Computed values

Hf2ZrS6 in C2/m, monoclinic, ultrathin sheet, number of layers: 1
functional: SevenNet-l3i5+D3(BJ) (machine-learned potential)
ΔE_f: -1.59 eV atom⁻¹

BiSbSTe2 in Cm, monoclinic
functional: MACE-MPA-0 (machine-learned potential)
ΔE_f: -0.23 eV atom⁻¹

vacancy-ordered double perovskite Rb2ZrCl6
functional: GGA-PBEsol
ΔE_f: -2.04 eV atom⁻¹

PtSSe in P2_1/m, monoclinic, ultrathin sheet, number of layers: 1
functional: r2SCAN+D3(BJ)
ΔE_f: -0.37 eV atom⁻¹

ordered Zr0.5Ti0.5O2 in I-4m2, tetragonal
functional: GGA-PBEsol
ΔE_f: -3.29 eV atom⁻¹
experiment: ZrTiO4 (Pbcn): formation enthalpy -2024.1 kJ/mol (298 K)

Pd2Pt2SiGe3 in I4mm, tetragonal
functional: DFT-LDA
remark: doubtful: it includes the strain energy of another functional's geometry
ΔE_f: -0.46 eV atom⁻¹

Mg5CdO6 in C2/m
functional: GGA-PBE
ΔE_f: -2.40 eV atom⁻¹

ordered Hg0.375Zn0.625S in Pm, monoclinic
functional: PBE+D3(BJ)
ΔE_f: -0.76 eV atom⁻¹

BaCaPb2Ti4O12 in Amm2, orthorhombic
functional: SevenNet-0 (machine-learned potential)
ΔE_f: -2.76 eV atom⁻¹

MnP-type WP in Pnma
functional: GGA-PBE
ΔE_f: -0.38 eV atom⁻¹

Ni4MnAl3 in Im-3m, cubic
functional: GGA-PBEsol
remark: not the ground state
ΔE_f: -0.51 eV atom⁻¹

PtNiGe2 in Pmn2_1, orthorhombic
functional: GGA-PBEsol
ΔE_f: -0.43 eV atom⁻¹

ordered InSe0.75S0.25 in Cm, monoclinic
functional: PBE+D3(BJ)
ΔE_f: -0.50 eV atom⁻¹

RuCuAl4 in P4/nmm, tetragonal
functional: WC
remark: doubtful: it includes the strain energy of another functional's geometry
ΔE_f: -0.18 eV atom⁻¹

ordered Sn0.5Ge0.25Si0.25 in R3m, rhombohedral
functional: PET-OMat-S+D3(BJ) (machine-learned potential)
ΔE_f: 0.09 eV atom⁻¹

Ta2VC3 in Immm, orthorhombic
functional: rSCAN
remark: doubtful: it includes the strain energy of another functional's geometry
ΔE_f: -0.66 eV atom⁻¹